Calculated properties

At the r²SCAN level, tetragonal AlHO3Sr2 (I4mm, no. 107) shows a mean Bader basin volume (Sr) of 16.5 Å³, a mean Bader basin volume (Al) of 3.4 Å³, a mean Bader basin volume (O) of 14.0 Å³ and a mean Bader basin volume (H) of 12.0 Å³.
According to r2SCAN+rVV10, tetragonal Cl2GeI2Rb2 (I4/mmm, no. 139) has a mean Bader basin volume (Rb) of 28.7 Å³, a mean Bader basin volume (Ge) of 16.7 Å³, a mean Bader basin volume (I) of 56.2 Å³ and a mean Bader basin volume (Cl) of 29.6 Å³.
At the r²SCAN level, monoclinic AlHf4Zn (C2/m, no. 12) shows a mean Bader basin volume (Hf) of 18.7 Å³, a mean Bader basin volume (Zn) of 20.0 Å³ and a mean Bader basin volume (Al) of 21.9 Å³.
According to r²SCAN, tetragonal Ga3La2PtZn4 (P-4m2, no. 115) has a mean Bader basin volume (La) of 22.6 Å³, a mean Bader basin volume (Pt) of 24.3 Å³, a mean Bader basin volume (Zn) of 16.5 Å³ and a mean Bader basin volume (Ga) of 19.7 Å³.
At the r2SCAN+rVV10 level, rhombohedral MnSnTe2 (R-3m, no. 166) shows a mean Bader basin volume (Mn) of 14.7 Å³, a mean Bader basin volume (Sn) of 25.0 Å³ and a mean Bader basin volume (Te) of 36.3 Å³.
At the r²SCAN level, monoclinic Cr4O2SSe (Pm, no. 6) shows a mean Bader basin volume (Cr) of 11.7 Å³, a mean Bader basin volume (O) of 12.0 Å³, a mean Bader basin volume (Se) of 24.6 Å³ and a mean Bader basin volume (S) of 22.7 Å³.
At the r²SCAN level, tetragonal FeMn2Pt (I-4m2, no. 119) shows a mean Bader basin volume (Mn) of 11.3 Å³, a mean Bader basin volume (Fe) of 12.1 Å³ and a mean Bader basin volume (Pt) of 20.5 Å³.
According to r²SCAN, Co3Rh3Pt2 (Pmmm) has a mean Bader basin volume (Co) of 10.2 Å³, a mean Bader basin volume (Rh) of 14.3 Å³ and a mean Bader basin volume (Pt) of 16.8 Å³.
According to r2SCAN+U, triclinic F7O5V4 (P1, no. 1) has a mean Bader basin volume (V) of 6.8 Å³, a mean Bader basin volume (O) of 14.5 Å³ and a mean Bader basin volume (F) of 13.6 Å³.
According to r²SCAN, tetragonal ordered Sr0.2Ca0.8Pd (P4/mmm, no. 123) has a mean Bader basin volume (Sr) of 18.9 Å³, a mean Bader basin volume (Ca) of 13.5 Å³ and a mean Bader basin volume (Pd) of 29.9 Å³.
At the r²SCAN level, orthorhombic Ga9Ir2Sr3 (Immm, no. 71) shows a mean Bader basin volume (Sr) of 18.5 Å³, a mean Bader basin volume (Ir) of 25.5 Å³ and a mean Bader basin volume (Ga) of 19.9 Å³.
At the r²SCAN level, trigonal Ag8Cu (P-31m, no. 162) shows a mean Bader basin volume (Cu) of 13.7 Å³ and a mean Bader basin volume (Ag) of 17.1 Å³.
According to r²SCAN, Ti3Pt2In3 (P-62m) has a mean Bader basin volume (Ti) of 11.0 Å³, a mean Bader basin volume (Pt) of 23.3 Å³ and a mean Bader basin volume (In) of 21.8 Å³.
According to r²SCAN, monoclinic Ag2NpS6Sc2 (C2/m, no. 12) has a mean Bader basin volume (Ag) of 19.5 Å³, a mean Bader basin volume (Sc) of 10.2 Å³, a mean Bader basin volume (Np) of 18.4 Å³ and a mean Bader basin volume (S) of 27.7 Å³.
At the r2SCAN+rVV10 level, tetragonal AgLiS4Tl2 (I-4, no. 82) shows a mean Bader basin volume (Li) of 3.6 Å³, a mean Bader basin volume (Tl) of 24.1 Å³, a mean Bader basin volume (Ag) of 22.5 Å³ and a mean Bader basin volume (S) of 30.0 Å³.
According to r²SCAN, tetragonal AlSiZr4 (P4/mcc, no. 124) has a mean Bader basin volume (Zr) of 19.1 Å³, a mean Bader basin volume (Al) of 22.4 Å³ and a mean Bader basin volume (Si) of 22.3 Å³.
At the r²SCAN level, VIr (Cmcm) shows a mean Bader basin volume (V) of 9.0 Å³ and a mean Bader basin volume (Ir) of 18.4 Å³.
At the r²SCAN level, hexagonal InMg2 (P-62m, no. 189) shows a mean Bader basin volume (Mg) of 9.0 Å³ and a mean Bader basin volume (In) of 50.0 Å³.
According to r²SCAN, KBa2Os3O12 (R-3m) has a mean Bader basin volume (K) of 16.6 Å³, a mean Bader basin volume (Ba) of 24.8 Å³, a mean Bader basin volume (Os) of 9.9 Å³ and a mean Bader basin volume (O) of 13.3 Å³.
According to r²SCAN, tetragonal CuF6RhZn (P42nm, no. 102) has a mean Bader basin volume (Cu) of 10.6 Å³, a mean Bader basin volume (Zn) of 8.9 Å³, a mean Bader basin volume (Rh) of 12.8 Å³ and a mean Bader basin volume (F) of 12.6 Å³.
At the r²SCAN level, cubic Co4CrZr (F-43m, no. 216) shows a mean Bader basin volume (Zr) of 13.2 Å³, a mean Bader basin volume (Cr) of 12.7 Å³ and a mean Bader basin volume (Co) of 13.3 Å³.
According to r²SCAN, L12 Rh3Ti has a mean Bader basin volume (Ti) of 8.9 Å³ and a mean Bader basin volume (Rh) of 15.6 Å³.
According to r²SCAN, orthorhombic GeLa2Pt3 (Pmm2, no. 25) has a mean Bader basin volume (La) of 20.7 Å³, a mean Bader basin volume (Pt) of 25.0 Å³ and a mean Bader basin volume (Ge) of 19.5 Å³.
According to r2SCAN+rVV10, MgCdTe2 (Pmn21) has a mean Bader basin volume (Mg) of 7.6 Å³, a mean Bader basin volume (Cd) of 24.3 Å³ and a mean Bader basin volume (Te) of 52.0 Å³.